DFT results

ordered Cd₀.₂Hg₀.₄Zn₀.₄Se in No. 160 by r²SCAN+rVV10 -> mean atomic volume 26 Å³/atom
Mo3MnGa2C2 in P3m1 by DFT-PBEsol -> mean atomic volume 12 Å³/atom
Al2 Au2 Zr1 in No. 129 by PET-OMat-S (machine-learned potential) -> mean atomic volume 18 Å³/atom
rubidium tin trichloride (RbSnCl₃) in No. 11 by DFT-PBEsol -> mean atomic volume 32 Å³/atom
Pd1 Si3 Sr1 in No. 42 by PET-MAD-S 1.6 (machine-learned potential) -> mean atomic volume 19 Å³/atom
TaCu2Co3Al3 in Amm2 by DFT-PBEsol -> mean atomic volume 13 Å³/atom
Np1 Pd2 Si2 in No. 139 by MACE-MPA-0 (machine-learned potential) (remark: not the ground state) -> mean atomic volume 17 Å³/atom
ordered Hf₀.₅Zr₀.₅Ir₂Zn in No. 119 by DFT-PBEsol -> mean atomic volume 15 Å³/atom